rSCAN run on CsKPb2As2 (P3m1) finished: mean electron mass = 0.49 electron masses
MGGAC run on RbHg2AlTe4 (I222) finished: mean electron mass = 0.28 electron masses
hybrid DFT (HSE06) run on PbTiAs2O8 (C2/m, no. 12), +1.5% (010) biaxial strain finished: mean electron mass = 1.25 electron masses
DFT (PBEsol) run on Lu2Si2O7 (Fd-3m, no. 227) finished: mean electron mass = 1.12 electron masses
hybrid DFT (HSE06) run on zircon-type YbAsO4, +3% uniaxial strain parallel to [001] finished: mean electron mass = 0.42 electron masses
LAK run on CsBaH3 (Pm-3m) finished: mean electron mass = 0.51 electron masses
DFT (PBEsol) run on Sr2SiGeH12 (R-3m, no. 166), +2.4% (0001) biaxial strain finished: mean electron mass = 0.30 electron masses
DFT (r2SCAN) run on CuInW2O8 (C2/c) finished: mean electron mass = 1.51 electron masses
DFT (PBEsol) run on BaSrSb2O6 (Cm) finished: mean electron mass = 0.31 electron masses
r2SCAN+D3(BJ) run on Cd5PbS3Se3 (P3m1), on the lattice of Cd5HgS3Se3 finished: mean electron mass = 0.24 electron masses
hybrid DFT (HSE06) run on CaY2ZrO6 (R3, no. 146), +6.75% shear deformation between [0001] and [11-20] (remark: doubtful) finished: mean electron mass = 0.59 electron masses
DFT (r2SCAN) run on Sr2AgO2I (R-3m, no. 166) finished: mean electron mass = 0.60 electron masses
r2SCAN+rVV10 run on 2H-WTe2, at 2 GPa finished: mean electron mass = 0.40 electron masses
optB88-vdW run on AgAuZnSiS4 (I-4, no. 82) finished: mean electron mass = 0.17 electron masses
HLE17 run on Pb2BiNbO6 (R3, no. 146) finished: mean electron mass = 2.05 electron masses
DFT (r2SCAN) run on Ba2HfGeO6 (P4/mmm, no. 123) (remark: doubtful) finished: mean electron mass = 0.41 electron masses
DFT (LDA) run on PbCd2ZnSe4 (Cm) finished: mean electron mass = 0.18 electron masses
DFT (LDA) run on IBr3 (P-1, no. 2), at 3 GPa (remark: doubtful) finished: mean electron mass = 0.26 electron masses
DFT (r2SCAN) run on CaAgTeCl (R-3m) finished: mean electron mass = 0.29 electron masses
hybrid DFT (HSE06) run on GaAl2As3 (P3m1, no. 156), +3.6% biaxial (0001) strain at constant perpendicular cell length finished: mean electron mass = 0.09 electron masses
DFT (r2SCAN) run on Ga2Se3 (P61), +0.5% biaxial strain in the (10-10) plane finished: mean electron mass = 0.18 electron masses
DFT (r2SCAN) run on Rb2PdH6 (Fm-3m, no. 225), +0.5% (001) biaxial strain (remark: doubtful) finished: mean electron mass = 0.70 electron masses
DFT (PBEsol) run on Rb2CaMgSb2 (P-4m2) finished: mean electron mass = 0.16 electron masses
hybrid DFT (HSE06) run on K4Na2PBi (P-6m2) finished: mean electron mass = 0.11 electron masses
DFT (PBEsol) run on Ga2BN3 (Imm2, no. 44), at 5 GPa finished: mean electron mass = 0.30 electron masses
DFT (r2SCAN) run on Ga2ZrO5 (Cmcm, no. 63) finished: mean electron mass = 0.39 electron masses
DFT (r2SCAN) run on Au2CdSiS3Te (Cm) finished: mean electron mass = 0.51 electron masses
TASK run on Mo2SnS6 (P3m1, no. 156) (remark: doubtful: the gap is so narrow that the bands may be inverted) finished: mean electron mass = 0.76 electron masses
DFT (r2SCAN) run on NaHg2GaS4 (I-42m, no. 121), +2.25% (001) biaxial strain finished: mean electron mass = 0.14 electron masses
rev-vdW-DF2 run on ZrMo2O8 (C2/m), +1.6% uniaxial strain along [001] finished: mean electron mass = 1.01 electron masses
r2SCAN+rVV10+SOC run on Pb4Cd2O4BrCl3 (P1, no. 1) finished: mean electron mass = 0.51 electron masses
DFT (r2SCAN) run on Ag3AsS4 (Pmn21), -1% biaxial strain in the (100) plane finished: mean electron mass = 0.17 electron masses